{"formula": "cyclo[CCH₂CH₂CHCHCH₂CHCH]* + * → cyclo[CCH₂CH₂CHCCH₂CHCH]* + H* over Rh(100)", "xc": "rev-vdW-DF2", "remark": "not checked against measurements", "reaction energy (each species adsorbed separately) [eV]": -0.23}
{"formula": "β-Si₃N₄(0001) functionalized with 6.0 NH₂ and 6.0 NH per square nanometer", "case": "reaction N-GaMe2* + NH3 + NH3 → N-GaMe(NH2)* + CH4 + NH3 (co-reactant's ligand exchange; following N-H* + GaMe3 → N-GaMe2* + CH4; the grafted Ga is bonded to one N and one NH2 of the surface), in-plane supercell area of 1.50 nm²", "xc": "r2SCAN+rVV10", "zero-point correction to the activation barrier (from the adsorbed state) [eV]": -0.09, "zero-point correction to the transition-state energy (relative to the separated reactants) [eV]": 0.03, "zero-point correction to the co-adsorption energy of both molecules before reaction [eV]": 0.13}
{"formula": "HCOOH* → HCOO* + H* on Ru(0001) with 0.6 p-cymene molecules per nm² preadsorbed", "case": "1.59 nm² cell, cymene: p-cymene", "xc": "r2SCAN+rVV10//rev-vdW-DF2", "remark": "the same calculation in rev-vdW-DF2 missed its lab check on clean surfaces' barriers; the clean surface's cell may differ in width", "energy of the transition state less that on the clean surface, both relative to the gas [eV]": -0.01}
{"formula": "trimolybdenum silicide", "sg": "Pm-3n, no. 223", "case": "vacancy-assisted rhodium migration, substitutional on the Mo site, paired with a Mo vacancy, chemical potentials limited by the elemental phases or spontaneous vacancy formation, competing compounds neglected", "xc": "RPBE on r2SCAN geometries", "remark": "the same calculation in r2SCAN missed its lab check; an upper bound; diffusion in real samples may be far faster", "activation energy of diffusion with equilibrium vacancies (Mo-rich) [eV]": 4.02, "activation energy of diffusion with equilibrium vacancies (Si-rich) [eV]": 3.61}